Simulation summary

Cu2Se (C2/m) by rVV10 => density 6.678 g/cc, mean NN distance 2.475 Å, lattice parameter a 7.686 Å, b-axis length 3.880 Å, interaxial angle β in the conventional cell 98.77 degrees, ⟨dNN⟩ (Se site, 6-fold coordination) 2.577 Å [lab value: Cu2Se (α, Fm-3m): density 6.8 g/cm³]
Co₂Al₂PbSi (Imma) by r²SCAN => density 7.292 g/cc, mean NN distance 2.466 Å, lattice parameter a 5.704 Å, b-axis length 5.721 Å, c-axis length 11.37 Å, ⟨dNN⟩ (Pb site, 9-fold coordination) 2.765 Å
In2Sc3P2N3 (C2/m) by r²SCAN => density 4.964 g/cc, mean NN distance 2.307 Å, lattice parameter a 11.36 Å, b-axis length 3.313 Å, c-axis length 9.196 Å, interaxial angle β in the conventional cell 115.0 degrees
YAg₂Zn₂ (I4/mmm) by PBEsol => density 7.757 g/cc, mean NN distance 2.624 Å, lattice parameter a 4.054 Å, c-axis length 11.34 Å, ⟨dNN⟩ (Y site, 16-fold coordination) 3.297 Å
Ba2SrCu3O6 (C2/m) by r²SCAN => density 6.212 g/cc, mean NN distance 2.145 Å, lattice parameter a 9.313 Å, b-axis length 5.585 Å, c-axis length 6.682 Å, interaxial angle β in the conventional cell 93.38 degrees
B8 aluminum arsenide by r²SCAN => density 4.680 g/cc, mean NN distance 2.625 Å, lattice parameter a 3.751 Å, c-axis length 5.934 Å, shortest Al nearest-neighbor distance 2.625 Å [lab value: AlAs (cubic, F-43m): density 3.76 g/cm³ (300 K)]
SbRuF6 (R-3) by r²SCAN => density 4.716 g/cc, mean NN distance 2.028 Å, lattice parameter a 5.297 Å, c-axis length 14.64 Å, ⟨dNN⟩ (Ru site, 6-fold coordination) 2.003 Å
MoW3Ir2Cu2 (C222) by r²SCAN => density 16.80 g/cc, mean NN distance 2.644 Å, lattice parameter a 5.288 Å, b-axis length 8.184 Å, c-axis length 5.295 Å, average bond length from W to its 12 closest atoms 2.730 Å
Ti₂MoS₄Se₂ (P-6m2) by rVV10 => density 4.286 g/cc, mean NN distance 2.496 Å, lattice parameter a 3.366 Å, c-axis length 18.87 Å, ⟨dNN⟩ (Ti site, 6-fold coordination) 2.462 Å
AgInSn (P42/mmc) by r²SCAN => density 7.654 g/cc, mean NN distance 2.887 Å, lattice parameter a 4.696 Å, c-axis length 6.718 Å, ⟨dNN⟩ (Ag site, 8-fold coordination) 2.887 Å
Ti2MoSi6 (C222) by r²SCAN => density 4.849 g/cc, mean NN distance 2.537 Å, lattice parameter a 4.677 Å, b-axis length 8.128 Å, c-axis length 6.489 Å, ⟨dNN⟩ (Mo site, 10-fold coordination) 2.650 Å
RbSiH2 (C2) by r²SCAN => density 1.982 g/cc, mean NN distance 1.873 Å, lattice parameter a 11.73 Å, b-axis length 5.475 Å, c-axis length 7.987 Å, interaxial angle β in the conventional cell 130.9 degrees
Ru3Ni2Al5 (P4/mmm) by r²SCAN => density 7.253 g/cc, mean NN distance 2.528 Å, lattice parameter a 2.973 Å, c-axis length 14.39 Å, ⟨dNN⟩ (Ni site, 14-fold coordination) 2.686 Å
Hf₃AuAl₃Si₂ (P-62m) by r²SCAN => density 9.495 g/cc, mean NN distance 2.632 Å, lattice parameter a 6.817 Å, c-axis length 3.778 Å, ⟨dNN⟩ (Au site, 9-fold coordination) 2.653 Å
RhNiP (F-43m) by r²SCAN => density 8.275 g/cc, mean NN distance 2.324 Å, lattice parameter a 5.367 Å, ⟨dNN⟩ (Rh site, 4-fold coordination) 2.324 Å
ordered Mg₀.₅Cd₀.₅Te₀.₇₅S₀.₂₅ (Pm) by r²SCAN => density 4.183 g/cc, mean NN distance 2.669 Å, lattice parameter a 7.960 Å, b-axis length 4.589 Å, c-axis length 8.034 Å, interaxial angle β in the conventional cell 111.4 degrees
strontium carbonate (Imm2) by HSE06 => density 3.532 g/cc, mean NN distance 1.530 Å, lattice parameter a 3.849 Å, b-axis length 6.919 Å, c-axis length 5.213 Å, ⟨dNN⟩ (Sr site, 10-fold coordination) 2.718 Å [lab value: SrCO3 (Pnma): density 3.7 g/cm³ (288 to 298 K)]
SrSn₂S₃ (I4/mmm) by HSE06 => density 4.555 g/cc, mean NN distance 2.884 Å, lattice parameter a 4.161 Å, c-axis length 17.74 Å, ⟨dNN⟩ (Sr site, 6-fold coordination) 2.968 Å
magnetite (ferroferric oxide) (Fd-3m), [001] axis strained uniaxially by +1.5% by r²SCAN => density 5.078 g/cc, mean NN distance 1.963 Å, shortest Fe–neighbor distance in the first coordination shell 1.925 Å, longest center-to-vertex distance in the Fe coordination polyhedron 2.076 Å, mean transverse normal strain -0.553 % [lab value: unstrained Fe3O4 (inverse spinel, Fd-3m): density 5.2 g/cm³]
ordered CaBr₃.₅Cl₀.₅ (P1) by r²SCAN => density 3.582 g/cc, mean NN distance 2.663 Å, lattice parameter a 5.561 Å, b-axis length 7.943 Å, c-axis length 8.001 Å, average Cl nearest-neighbor distance 2.271 Å
TiRu2IrAl2 (Cmmm) by r²SCAN => density 10.02 g/cc, mean NN distance 2.589 Å, lattice parameter a 4.293 Å, b-axis length 12.64 Å, c-axis length 3.030 Å, ⟨dNN⟩ (Ir site, 8-fold coordination) 2.618 Å
TiRhCo₄ (F-43m) by r²SCAN (remark: doubtful) => density 8.802 g/cc, mean NN distance 2.478 Å, lattice parameter a 6.632 Å, ⟨dNN⟩ (Rh site, 16-fold coordination) 2.780 Å
SrHfF₆ (Fm-3m) by r²SCAN => density 3.659 g/cc, mean NN distance 2.054 Å, lattice parameter a 8.837 Å, ⟨dNN⟩ (Hf site, 6-fold coordination) 2.003 Å
ordered Ba₀.₅Sr₀.₅FeS₃ (Fm-3m) by PBEsol => density 4.512 g/cc, mean NN distance 2.491 Å, lattice parameter a 9.200 Å, ⟨dNN⟩ (S site, 2-fold coordination) 2.300 Å
Sn₃TeS₂Se₃ (P3m1) by r2SCAN+D3(BJ) => density 5.539 g/cc, mean NN distance 2.696 Å, lattice parameter a 3.807 Å, c-axis length 18.75 Å, ⟨dNN⟩ (Sn site, 6-fold coordination) 2.708 Å
TaMo₂VSi₄ (Pmm2) by r²SCAN => density 7.636 g/cc, mean NN distance 2.530 Å, lattice parameter a 3.120 Å, b-axis length 7.560 Å, c-axis length 4.943 Å, ⟨dNN⟩ (Ta site, 12-fold coordination) 2.800 Å
SrLa2O4 (Cmcm) by r²SCAN => density 5.856 g/cc, mean NN distance 2.415 Å, lattice parameter a 3.558 Å, b-axis length 11.90 Å, c-axis length 11.51 Å, ⟨dNN⟩ (La site, 6-fold coordination) 2.454 Å
half-Heusler titanium cobalt antimonide (F-43m), under biaxial strain of +1.5% in the (001) plane by PBEsol => density 7.554 g/cc, mean NN distance 2.537 Å, shortest Ti–neighbor distance in the first coordination shell 2.537 Å, longest center-to-vertex distance in the Ti coordination polyhedron 2.537 Å, εzz (z normal to the (001) plane) -0.920 %
BaSrCaMoO₆ (F-43m) by r²SCAN => density 5.267 g/cc, mean NN distance 2.154 Å, lattice parameter a 8.322 Å, ⟨dNN⟩ (Ca site, 6-fold coordination) 2.247 Å
AgAl₂AsTe₂ (I-4m2) by r²SCAN => density 4.883 g/cc, mean NN distance 2.588 Å, lattice parameter a 4.192 Å, c-axis length 19.05 Å, ⟨dNN⟩ (Al site, 4-fold coordination) 2.564 Å
Ba₂La₂O₅ (C2/m) by PBEsol => density 6.105 g/cc, mean NN distance 2.426 Å, lattice parameter a 12.96 Å, b-axis length 4.349 Å, c-axis length 7.407 Å, interaxial angle β in the conventional cell 124.5 degrees
rubidium sulphide (P4₂/mnm) by HSE06 => density 2.365 g/cc, mean NN distance 3.263 Å, lattice parameter a 7.400 Å, c-axis length 5.206 Å, ⟨dNN⟩ (Rb site, 3-fold coordination) 3.264 Å [lab value: Rb2S (cubic, Fm-3m): density 2.91 g/cm³ (298 K)]